DFT results

r2SCAN+rVV10 predicts that amorphous Zn60Ga15Sn14In11 oxide (remark: a learned potential made the glass) has an average BEC of Ga of 2.90 e, an average BEC of In of 3.25 e, an average BEC of O of -2.07 e, an average BEC of Sn of 3.91 e and an average BEC of Zn of 2.15 e.
HSE06 hybrid DFT predicts that copper on the silicon site (CuSi) in non-crystalline Si2N2O (remark: this method missed its lab check in oxides; a learned potential made the glass; only 3 of 6 sites gave a value) has a standard deviation over sites of the vertical charge transition level above the VBM, charge -1 to 0 of 0.06 eV.
r2SCAN+rVV10 predicts that non-crystalline titanium hafnium lead oxide (Ti0.61Hf0.31Pb0.08O1.92) (remark: a learned potential made the glass; this method failed its lab check; its conductivities tend to be low) has an AF thermal conductivity at 600 K of 1.08 W/(m K).
r2SCAN with HSE06's shift predicts that amorphous Sb34In14S52 (remark: a learned potential made the glass; this method failed a lab check: Tauc gap, between like materials) has a calculated Tauc band gap of 0.897 eV.